According to r2SCAN+rVV10, MeNHNH2 adsorbed on α-cristobalite SiO2(101) with 4.9 single silanols per nm² (coverage 0.61 per nm², intact) has a min. d(H···N), H-bond with surface O-H as the donor of 1.69 Å and a largest change in C–N bond distance upon adsorption of 0.010 Å.